First-principles data

When SiI3OC(CH3)(CHC(CH3)(O)) on a PtSi(011) surface with an outermost Si layer (Miller indices for b < a < c) is calculated with detailed balance with unit sticking on rev-vdW-DF2 (remark: this method missed its lab check on binding energies; a lower, chelated state may have been missed), the log10 k_des (s⁻¹) at 200 °C is -8.8, the log10 k_des (s⁻¹) at 300 °C is -3.8 and the log10 k_des (s⁻¹) at 400 °C is -0.3.
When the V_O-Ge_Al associate in corundum (aluminum oxide) (charge 0, spin 1/2, about C1 symmetry, nucleus: Al with 5 O at 1.85 to 1.97 Å, 2.91 Å from the atom with the most spin) is calculated with r²SCAN on HSE06 geometries (remark: the isotropic part lacks core polarization), the ²⁷Al isotropic hyperfine coupling constant is 326 MHz and the ²⁷Al dipolar hyperfine coupling b (A_∥ = a_iso + 2b) is 17.2 MHz.
When a surface Ru atom (bonded to 9 Ru, and to F of the adsorbate; level with the adsorbate-free surface's top heavy atom) beside reacted SiMe3F (split into C2H6FSi (on Ru) and CH3 (on Ru)) on bare Ru(0001) (coverage 0.99 per nm²) is calculated with r²SCAN+rVV10 (remark: other products may be lower), the lower end of the Ru–Ru bond-length range is 2.56 Å, the longest Ru–Ru bond length is 2.78 Å and the surface–adsorbate Ru–F bond length is 2.27 Å.
When a Ga atom (bonded to 5 O; 3.73 Å from the defect) at interstitial H (charge -1; as a hydroxyl; nearest metals Ga at 2.4 Å, In at 2.5 Å, In at 2.8 Å, Ga at 2.9 Å and Ga at 3.0 Å) in amorphous In-Ga oxide (In:Ga = 1:2) is calculated with LAK on r²SCAN geometries (remark: such values missed their lab check; a learned potential made the glass; it may ionize in a larger cell; metals trap two of the electrons, and in HSE06 such forms are almost never as stable as charge +1), the ⁷¹Ga quadrupolar coupling constant C_Q is 8.5 MHz.
When a Cr_Ti center in anatase titanium dioxide (space group I41/amd) (lowest formation energy configuration for each q) is calculated with DD-r²SCAN (remark: the supercell may bias an open shell's anisotropy; not checked against measurements), the lowest diagonal component of the elastic dipole tensor in its principal axes, for charge state -1 and a Fermi level at the valence band edge (positive if it swells the crystal) is -2.5 eV, the intermediate principal value of the elastic dipole tensor (positive = expansive) for charge state -1, Fermi level at the VBM is 2.6 eV and the largest elastic dipole eigenvalue at charge -1, Fermi energy at the valence-band maximum (positive if the lattice expands) is 2.6 eV.
We ran r²SCAN-D4/SMD//B3LYP-D4 on the reaction HF + SiH(NH2)2(NHSiH3) → SiH3(NH2) + SiHF(NH2)2 in aqueous solution (pure water as a continuum only, non-dissociated solutes at 1 mol/L) (remark: checked against only a few measurements; the continuum hydrates HF too weakly) and found that its change in Gibbs energy on reaction at 25 °C is -86.9 kJ mol⁻¹.
When an O atom (bonded to 2 Ga and 1 Zn; 3.95 Å from the defect) at an O vacancy holding one H (charge +1; as H on metal; the missing O was bonded to 3 Ga; nearest metals Ga at 1.7 Å, Ga at 2.0 Å, Ga at 2.7 Å, Zn at 3.2 Å and Zn at 3.2 Å) in amorphous Ga-Zn mixed oxide with a molar Ga-to-Zn ratio of 1:1 is calculated with DFT-r2SCAN (remark: not checked against measurements; a learned potential made the glass; without the cell's charged background, about 0.2 eV higher per unit of positive charge; with the core hole its sign may differ), the initial-state O 1s binding energy relative to the average for oxygen in the defect-free film is -0.24 eV and the defect-induced initial-state shift in the O 1s binding energy of the same atom is 0.01 eV.
When gaseous SiCl2I (name: dichloroiodosilyl radical) is calculated with ωB97X-D3(BJ), the q_Hirshfeld(Si) is 0.24 e, the net charge on each Cl atom from Hirshfeld population analysis is -0.10 e, the q_Hirshfeld(I) is -0.04 e, the unpaired spin population on silicon from Hirshfeld analysis is 0.62, the Hirshfeld spin on each Cl is 0.10 and the unpaired spin population on iodine from Hirshfeld analysis is 0.17.
We ran DFT-r2SCAN on cubic Ir (iridium) (space group Fm-3m) (stretched equally in all directions within (100), thickness unconstrained) (remark: not checked against measurements; in r2SCAN an instability sets in before the peak) and found that its ideal biaxial strength (first maximum of the true stress) is 39.5 GPa, its engineering strain at the ideal biaxial strength is 11.2 % and its ratio of theoretical strength to biaxial modulus (σ_th/M) is 0.057.
We ran RPBE//r²SCAN+rVV10 on the ligand transfer F* + Al(CH3)3 → CH3* + AlF(CH3)2, which hands CH3 to a top Li atom (originally bonded to 5 F) on LiF(100) (1.18 nm² supercell) (remark: r2SCAN+rVV10 missed its lab check on barriers; a lower path may exist; no saddle was found; the ligand ends on another atom) and found that its forward activation barrier starting from the adsorbed reactant is 1.73 eV.
When a Be_Si center in β-silicon carbide (lowest formation energy configuration for each q) is calculated with DD-r²SCAN (remark: the spin is unsure; not checked against measurements), the Ω_rel at q = 0 is 0.3 Å^3, the (dE_f/dε_∥)_min over orientations, (001) biaxial strain, tension positive, q = 0 is -35 meV/%, the biaxial strain coefficient of the defect formation energy ((001) plane, tensile positive), highest value over all orientations, charge state 0 is 9 meV/%, the lowest slope of formation energy vs. tensile strain among defect orientations, uniaxial stress along [110], charge 0 is -33 meV/% and the highest slope of formation energy vs. tensile strain among defect orientations, uniaxial stress along [110], charge 0 is 5 meV/%.
We ran r²SCAN+rVV10 on the short-circuited ZrB2(0001)/Pca2_1-HfO2(001)/ZrB2(0001) heterostructure with each electrode terminated by its B plane (thickness 8 cation planes, AlB2-structured ZrB2 strained in plane to the ferroelectric, atomically sharp interfaces, monodomain, polarization with respect to the cubic fluorite phase) (remark: not checked against measurements) and found that its ratio of the out-of-plane polarization in the middle of the film to that of the bulk is 118 %.
We ran PBE0-D3(BJ)//ωB97X-D3(BJ) on C2H5⁻ formation from CF3CH2CH3 by gas-phase DEA with loss of neutral CF3 (parent molecule: 1,1,1-trifluoropropane) (remark: not checked against measurements) and found that its E_th (thermochemical, 0 K) is 4.51 eV.
We ran collision-limit rate theory on r²SCAN-D4//ωB97X-D3(BJ) on the gas-phase formation of NbClF4 and Al(CH3)2F from NbF5 and Al(CH3)2Cl via ligand exchange (remark: not checked against measurements; no saddle was found, and the real rate may be far lower; the pair may be trapped as a complex) and found that its decadic logarithm of an upper limit on the reaction rate constant in cm³ per molecule per second at 100 °C in the high-pressure limit is -10.0, its decadic logarithm of an upper limit on the reaction rate constant in cm³ per molecule per second at 200 °C in the high-pressure limit is -9.8, its decadic logarithm of an upper limit on the reaction rate constant in cm³ per molecule per second at 300 °C in the high-pressure limit is -9.7 and its decadic logarithm of an upper limit on the reaction rate constant in cm³ per molecule per second at 400 °C in the high-pressure limit is -9.7.
We ran HISS + transition-state theory with a kT/h prefactor on a dangling bond on a Ga atom back-bonded to two As and one O, near the interface between Al2O3 and GaAs(001) terminated by Ga (0.8 Å into the GaAs from interface 1, the upper cation-terminated (001) face of GaAs against Al2O3, total charge +1, reaction: Ga-H → bare Ga + H in a nearby bond) (remark: one path at one site in one model; the bonds that change differ from those named; the products have a lower arrangement; not checked against measurements) and found that its log10 of the ZPE-corrected reverse rate constant in s⁻¹ at 125 °C is 10.2 and its log10 of the ZPE-corrected reverse rate constant in s⁻¹ at 400 °C is 11.6.
We ran ωB97M-V//ωB97X-D3(BJ) on dissociative electron capture by gaseous TeO2(OH)2 to give TeO(OH)2⁻ and atomic oxygen (remark: not checked against measurements; unsure, as CCSD(T) disagrees) and found that its E_th (thermochemical, 0 K) is 0.85 eV.